{"compound": "zinc blende GeSi", "system": "sodium dopant on a germanium site", "method": "DFT-r2SCAN", "minimum Na–Si interatomic distance in charge state -1 [Å]": 2.71, "off-centre displacement of the Na atom at charge -1 [Å]": 1.23, "minimum Na–Si interatomic distance in charge state -2 [Å]": 2.68, "off-centre displacement of the Na atom at charge -2 [Å]": 1.20}
{"compound": "GeSi₃", "space_group": "P4̄m2, no. 115", "system": "sodium dopant on a germanium site, alloy with ordered site occupancies", "method": "DFT-r2SCAN", "remark": "this charge state isn't settled", "minimum Na–Si interatomic distance in charge state -1 [Å]": 2.73, "off-centre displacement of the Na atom at charge -1 [Å]": 1.02, "minimum Na–Si interatomic distance in charge state -2 [Å]": 2.73, "off-centre displacement of the Na atom at charge -2 [Å]": 1.02}
{"compound": "Si", "system": "sodium at a substitutional site", "method": "DD-RSH-CAM", "minimum Na–Si interatomic distance in charge state +1 [Å]": 2.66, "off-centre displacement of the Na atom at charge +1 [Å]": 0.91, "minimum Na–Si interatomic distance in charge state 0 [Å]": 2.67, "off-centre displacement of the Na atom at charge 0 [Å]": 1.05, "minimum Na–Si interatomic distance in charge state -1 [Å]": 2.70, "off-centre displacement of the Na atom at charge -1 [Å]": 1.11}
{"compound": "3C-SiC", "space_group": "F-43m", "system": "Na on C's site", "method": "DFT-HSE06", "minimum Na–Si interatomic distance in charge state +3 [Å]": 2.35, "off-centre displacement of the Na atom at charge +3 [Å]": 0.95, "minimum Na–Si interatomic distance in charge state +2 [Å]": 2.31, "off-centre displacement of the Na atom at charge +2 [Å]": 0.93, "minimum Na–Si interatomic distance in charge state +1 [Å]": 2.35, "off-centre displacement of the Na atom at charge +1 [Å]": 0.95}
{"compound": "hexagonal MoSi₂", "system": "sodium at an interstitial site", "method": "DFT-r2SCAN", "remark": "the guest may have taken a host atom's site; this charge state isn't settled", "minimum Na–Si interatomic distance in charge state -1 [Å]": 2.31}